formula & space group & case & theory & remark & result \\
\hline
silicon-I & - & V$_{Si}$–C$_{Si}$, charge -1, Cs symmetry, local vibrational mode: the 2nd highest of 2 & r2SCAN & - & change in harmonic wavenumber when the defect's carbon-12 atom is replaced by carbon-13 -24.5 cm-1; Δω$_{harm}$ (²⁸Si→³⁰Si, one Si at 1.87 Å from defect C) -3.0 cm-1 \\
hexagonal gallium nitride & - & N$_{i}$–S$_{N}$, charge 0, Cs symmetry, local vibrational mode: the 3rd highest of 4, an asymmetric Ga-S-Ga stretch, in a phonon gap & r2SCAN & its lab check passed, but had no case like this & harmonic isotope shift for ³²S → ³⁴S at the S atom of the defect -9.7 cm-1 \\
4H-silicon carbide & - & H$_{i}$–V$_{Si}$, 4H polytype, charge -1, C3v symmetry, local vibrational mode: the highest of 3, mainly a stretch of C-H & r2SCAN & the ground state's spin is unsure & deuterium isotopic shift Δν in the harmonic approximation (D substituted for the defect H) -805.7 cm-1; ratio of harmonic wavenumbers before and after replacing the H atom in the defect with deuterium 1.364; ¹²C→¹³C isotope shift of the harmonic frequency for one C atom 1.10 Å from the defect's H -8.3 cm-1 \\
α-alumina & R-3c, rhombohedral & C$_{Al}$–C$_{Al}$, charge +2, Ci symmetry, local vibrational mode: the 2nd highest of 6, shared by the defect's C and C & r2SCAN & its lab check passed, but had no case like this & harmonic vibrational frequency shift on substituting ¹³C for both ¹²C atoms of the defect -42.4 cm-1 \\
quartz (silica) & P3$_{2}$21, trigonal & C$_{Si}$–B$_{Si}$, charge 0, C1 symmetry, local vibrational mode: the 2nd highest of 6 & r2SCAN & its lab check passed, but had no case like this & ¹¹B→¹⁰B isotope shift of the harmonic frequency for the defect's B atom 37.7 cm-1 \\
monoclinic hafnium oxide & P2$_{1}$/c, monoclinic & Y$_{Hf}$–N$_{O}$, charge +4, at a 3-fold site of O, C1 symmetry, local vibrational mode: the 3rd highest of 3 & r2SCAN & its lab check passed, but had no case like this & change in harmonic vibrational frequency on ¹⁵N labelling of the ¹⁴N atom of the defect -4.1 cm-1 \\
β-Si3N4 & P63/m & N on Si's site, charge -2, C1 symmetry, local vibrational mode: the only one found about its light atoms, mainly a stretch of N-N, in a phonon gap & r2SCAN & its lab check passed, but had no case like this; the defect has a further local mode, which wasn't calculated & change in harmonic vibrational frequency on ¹⁵N labelling of the ¹⁴N atom of the defect -9.1 cm-1; harmonic isotopic shift on substituting ¹⁵N for ¹⁴N at a site 1.44 Å from the defect's N -8.8 cm-1 \\